Computed values

| compound | system | method | remark | mean cation–anion bond length in cation layer 7 (numbered from the positively polarized face) [angstrom] | mean cation–anion bond length in cation layer 8 (numbered from the positively polarized face) [angstrom] |
|---|---|---|---|---|---|
| freestanding (011)-oriented Hf₀.₅Zr₀.₅O₂ thin film 8 cation layers thick, cut from the ferroelectric orthorhombic Pca2_1 phase | polar axis c, Hf and Zr in alternate planes, at -3% biaxial strain, bare | r2SCAN+rVV10 | not checked against measurements; it may have no barrier to the lower form; only metastable | 2.113 | 2.069 |